Calculated properties

| Crystal | Space group | Method | Result |
|---|---|---|---|
| GaNa6Ge2 | R-3m, no. 166 | r2SCAN+rVV10 | magnetic moment per atom 0.0 Bohr magnetons per atom |
| Mo3B2 | P4/mbm, no. 127 | r²SCAN | ρ_ph(300 K) along the best-conducting direction (r2SCAN, SOC-corrected where applicable) 19.27 micro-ohm cm |
| CrNbP4O14(110) surface | P1, no. 1 | r2SCAN+U | E_surf 1.2 J/m^2 |
| ZnSrH4 | I4_1/a, no. 88 | r²SCAN | magnetic moment per atom 0.0 Bohr magnetons per atom |
| FeTiO3 | P-1 | r2SCAN+U | magnetic moment per atom 0.0 Bohr magnetons per atom |
| ordered In0.875Al0.125P | F-43m, no. 216 | r²SCAN | atomic volume 25 Å^3/atom |
| VLiF4 | P2_1/c, no. 14 | Boltzmann equation in r2SCAN | proportion of κ_L due to wave-like phonon tunnelling at room temperature (Boltzmann equation, r2SCAN) 11.89 %; average phonon broadening relative to mode frequency at room temperature from the BTE with the r2SCAN functional 4.37 % |
| Fe3MnTa2(11-21) surface | P6_3/mmc, no. 194 | r²SCAN | E_surf 2.9 J/m^2 |